Calculated properties

Formula; Case; Functional; Remark; Result
Sb_Ta in a-Ta40W35Si25; mean of the per-site values; PBEsol on r²SCAN geometries; "not checked against measurements; a learned potential made the glass; only 1 site gave a value; sites were chosen for an easy hop of the host's atom"; "binding energy to a neighbouring Ta vacancy (positive if they attract) 0.65 eV; barrier to hop into a neighbouring Ta vacancy 0.05 eV; activation energy of the vacancy hop relative to Ta's own (barrier difference less binding) -1.01 eV"
Zn_Ta in a-Ru37Ta37N26; mean of the per-site values; RPBE on r²SCAN geometries; "not checked against measurements; a learned potential made the glass; only 2 sites gave a value; sites were chosen for an easy hop of the host's atom"; binding energy to a neighbouring Ta vacancy (positive if they attract) -0.29 eV